Simulation summary

C4H10CaN2O5 [No. 2] by r²SCAN+rVV10 => ∂E_g/∂p -48.5 meV/GPa, calculated dE_g/d ln V 1.12 eV, calculated a_V (lowest direct gap) 1.08 eV, B 23.0 GPa